formula & method & remark & ΔE_ads from the free atom (negative = exothermic) [eV] \\
\hline
single W adatom on the Zn(0001) surface & RPBE & the same calculation in r2SCAN+rVV10 missed its lab check on metal adatoms & -3.041 \\